Y4Ni3Cu (space group Pmm2, No. 25) | r²SCAN | resistivity times mean free path along worst axis 34.8 ×10⁻¹⁶ Ω m²
Sr3PtIn3Ge2 (space group P-62m, No. 189) | r²SCAN | resistivity times mean free path along worst axis 40.5 ×10⁻¹⁶ Ω m²
ErCoSn (space group Pnma, No. 62) | r²SCAN | resistivity times mean free path along worst axis 43.7 ×10⁻¹⁶ Ω m²
Ca2Pt6AlB (space group R-3m, No. 166) | r²SCAN | resistivity times mean free path along worst axis 17.6 ×10⁻¹⁶ Ω m²
SrLaNi4Si2 (space group P-6m2, No. 187) | r²SCAN | resistivity times mean free path along worst axis 55.1 ×10⁻¹⁶ Ω m²
Y8CAs3Te3 (space group R-3m, No. 166) | r2SCAN+rVV10 | resistivity times mean free path along worst axis 46.1 ×10⁻¹⁶ Ω m²
Cu2Sb3 (space group R-3c, No. 167) | r²SCAN | resistivity times mean free path along worst axis 13.3 ×10⁻¹⁶ Ω m²
Ca2RhSb2 (space group C2/m, No. 12) | r2SCAN+rVV10 | resistivity times mean free path along worst axis 38.1 ×10⁻¹⁶ Ω m²
AgCuRhO4 (space group Imma) | r2SCAN+U | resistivity times mean free path along worst axis 53.4 ×10⁻¹⁶ Ω m² | spin polarisation of current -99 %
V4AuGeC2 (space group P-6m2) | r²SCAN | resistivity times mean free path along worst axis 18.5 ×10⁻¹⁶ Ω m²
SnV2O6 (space group C2/m, No. 12) | r²SCAN | resistivity times mean free path along worst axis 352 ×10⁻¹⁶ Ω m² | spin polarisation of current 100 %
Y3Sb2Se (space group P-3m1) | r2SCAN+rVV10 | resistivity times mean free path along worst axis 37.2 ×10⁻¹⁶ Ω m²